First-principles data

When a film with its surfaces parallel to the (10-10) planes of GaP (ca. 10 Å thick, outermost phosphorus exchanged for antimony) is calculated with rSCAN, the workfunction is 3.85 eV.